Calculated properties

r2SCAN run on ZrFe2Si2 (I4/mmm) finished: bulk modulus B = 161 GPa